{"compound": "hexagonal La2O3", "space_group": "P-3m1", "system": "interstitial H, in the lowest form on its migration path", "method": "r²SCAN", "remark": "a rival form or path lies close; not checked against measurements", "relaxation volume for q = +1, E_F at the VBM [Å3]": 5.9, "relaxation volume at charge +1, Fermi level at the bottom of the conduction band [Å3]": 6.2}
{"compound": "3C-carborundum", "system": "Ga at an interstitial site, in the lowest-energy configuration along its migration path", "method": "HSE06", "remark": "a rival form or path lies close; not checked against measurements", "relaxation volume for q = +3, E_F at the VBM [Å3]": 12.3, "relaxation volume at charge +3, Fermi level at the bottom of the conduction band [Å3]": 11.1}
{"compound": "Ru₂Al₃ intermetallic", "space_group": "#139", "system": "W dopant on an Al site, Al (2a) site", "method": "r²SCAN", "ΔV_rel, 245-site supercell [Å3]": 2.8, "separation between the defect atom and its nearest Ru neighbour [Å]": 2.64, "Bader net charge of the tungsten atom forming the defect [e]": 0.82}
{"compound": "c-elemental silicon", "system": "N-vacancy pair (N_Si–V_Si), in the lowest-energy configuration along its migration path", "method": "HSE06", "remark": "the same calculation in r2SCAN missed its lab check", "relaxation volume for q = -1, E_F at the VBM [Å3]": -32.5, "relaxation volume at charge -1, Fermi level at the bottom of the conduction band [Å3]": -29.7}
{"compound": "C", "space_group": "Fd-3m", "system": "Rh on C's site, in its lowest form at each charge", "method": "HSE06", "relaxation volume for q = +1, E_F at the VBM [Å3]": 11.4, "relaxation volume at charge +1, Fermi level at the bottom of the conduction band [Å3]": 12.3, "strain derivative of the defect formation energy, dE_f/dε, for biaxial tension in the (001) plane, q = +1, E_F at the VBM [meV/%]": -589, "linear coefficient of E_f(ε) for uniaxial stress in the [110] direction, ε > 0 in tension, charge state +1, ε_F at the VBM [meV/%]": -292}
{"compound": "wurtzite aluminium nitride", "system": "Hf-O pair (Hf_Al–O_N), most stable configuration of each charge state", "method": "DD-r²SCAN", "remark": "not checked against measurements", "relaxation volume ΔV_rel of the 0 charge state [Å3]": 11.9, "strain derivative of the formation energy in charge state 0 under tensile biaxial strain in the (001) plane [meV/%]": -222, "strain derivative of the defect formation energy for uniaxial stress along [100] (tensile strain positive), charge state 0, minimum over defect orientations [meV/%]": -80, "highest slope of formation energy vs. tensile strain among defect orientations, uniaxial stress along [100], charge 0 [meV/%]": -78}
{"compound": "HfZrO4", "space_group": "Pc", "system": "Y on Zr's site, an ordered alloy, in its lowest form at each charge", "method": "HSE06", "remark": "not checked against measurements", "relaxation volume for q = -1, E_F at the VBM [Å3]": 6.6, "relaxation volume at charge -1, Fermi level at the bottom of the conduction band [Å3]": 4.8, "strain derivative of the defect formation energy, dE_f/dε, for biaxial tension in the (001) plane, q = -1, E_F at the VBM [meV/%]": -111, "linear coefficient of E_f(ε) for uniaxial stress in the [100] direction, ε > 0 in tension, charge state -1, ε_F at the VBM [meV/%]": -6}
{"compound": "zircon (ZrSiO₄)", "system": "La dopant on a Zr site, most stable configuration of each charge state", "method": "DD-r²SCAN", "remark": "not checked against measurements", "relaxation volume for q = -1, E_F at the VBM [Å3]": 17.6, "relaxation volume at charge -1, Fermi level at the bottom of the conduction band [Å3]": 13.3, "strain derivative of the defect formation energy, dE_f/dε, for biaxial tension in the (001) plane, q = -1, E_F at the VBM [meV/%]": -342, "linear coefficient of E_f(ε) for uniaxial stress in the [100] direction, ε > 0 in tension, charge state -1, ε_F at the VBM [meV/%]": -162}
{"compound": "monoclinic hafnium dioxide", "space_group": "#14", "system": "Na dopant on a Hf site, most stable configuration of each charge state", "method": "HSE06", "remark": "not checked against measurements", "relaxation volume for q = -3, E_F at the VBM [Å3]": 8.8, "relaxation volume at charge -3, Fermi level at the bottom of the conduction band [Å3]": 8.6, "strain derivative of the defect formation energy, dE_f/dε, for biaxial tension in the (001) plane, q = -3, E_F at the VBM [meV/%]": -253, "linear coefficient of E_f(ε) for uniaxial stress in the [100] direction, ε > 0 in tension, charge state -3, ε_F at the VBM [meV/%]": -164}
{"compound": "α-quartz silicon(IV) oxide", "space_group": "#154", "system": "N dopant on an O site, most stable configuration of each charge state", "method": "HSE06", "remark": "energies and stresses disagree on it; not checked against measurements", "relaxation volume for q = -1, E_F at the VBM [Å3]": 3.9, "relaxation volume at charge -1, Fermi level at the bottom of the conduction band [Å3]": -12.9}
{"compound": "β-trisilicon tetranitride", "system": "O-Si pair (O_N–Si_N), most stable configuration of each charge state", "method": "HSE06", "remark": "not checked against measurements", "relaxation volume ΔV_rel of the 0 charge state [Å3]": 10.6, "strain derivative of the formation energy in charge state 0 under tensile biaxial strain in the (001) plane [meV/%]": -216, "strain derivative of the defect formation energy for uniaxial stress along [100] (tensile strain positive), charge state 0, minimum over defect orientations [meV/%]": -169, "highest slope of formation energy vs. tensile strain among defect orientations, uniaxial stress along [100], charge 0 [meV/%]": 103}
{"compound": "cubic Sc2O3", "space_group": "Ia-3", "system": "F on O's site next to a vacancy of O, in its lowest form at each charge", "method": "HSE06", "remark": "not checked against measurements", "relaxation volume for q = -1, E_F at the VBM [Å3]": 6.0, "relaxation volume at charge -1, Fermi level at the bottom of the conduction band [Å3]": 4.7, "minimum dE_f/dε over defect orientations for biaxial tensile strain in the (001) plane, q = -1, E_F at the VBM [meV/%]": -82, "largest (most positive) strain derivative of the formation energy among defect orientations, (001) biaxial tension, charge state -1, Fermi level at the valence band maximum [meV/%]": -73, "strain derivative of the defect formation energy for uniaxial stress along [110] (tensile strain positive), charge state -1, E_F at the VBM, minimum over defect orientations [meV/%]": -60, "max. dE_f/dε over orientations (uniaxial stress ∥ [110], tensile ε > 0, q = -1, E_F = E_VBM) [meV/%]": -3}
{"compound": "sinoite (disilicon dinitride oxide)", "system": "Sb dopant on a Si site, most stable configuration of each charge state", "method": "HSE06", "remark": "not checked against measurements", "relaxation volume for q = +1, E_F at the VBM [Å3]": 7.1, "relaxation volume at charge +1, Fermi level at the bottom of the conduction band [Å3]": 16.3, "strain derivative of the defect formation energy, dE_f/dε, for biaxial tension in the (001) plane, q = +1, E_F at the VBM [meV/%]": -108, "linear coefficient of E_f(ε) for uniaxial stress in the [100] direction, ε > 0 in tension, charge state +1, ε_F at the VBM [meV/%]": -36}
{"compound": "indium gallium zinc oxide", "space_group": "#10", "system": "Ag at an interstitial site, no cation disorder, lowest-energy geometry found on the diffusion pathway", "method": "DD-r²SCAN", "remark": "a rival form or path lies close; not checked against measurements", "relaxation volume for q = +1, E_F at the VBM [Å3]": 22.3, "relaxation volume at charge +1, Fermi level at the bottom of the conduction band [Å3]": 25.9}
{"compound": "tungsten silicide", "space_group": "#139", "system": "F dopant on a Si site", "method": "r²SCAN", "ΔV_rel, 225-site supercell [Å3]": 1.9, "separation between the defect atom and its nearest W neighbour [Å]": 2.12, "off-centre displacement of the F defect atom from its site [Å]": 0.55, "Bader net charge of the fluorine atom forming the defect [e]": -0.79}
{"compound": "CsCl-type ruthenium monoaluminide", "system": "vanadium dopant on a Ru site", "method": "PBEsol", "remark": "not checked against measurements", "Ω_rel [Å3]": 2.0, "strain derivative of the formation energy under tensile biaxial strain in the (001) plane [meV/%]": -28, "dE_f/dε (uniaxial stress ∥ [100], tensile ε > 0) [meV/%]": -10}